Calculated properties

crystal  space group  functional  density of states at the Fermi level with spin-orbit coupling [per eV per atom]
Au2PdSr5  I4/mcm  r2SCAN meta-GGA  0.63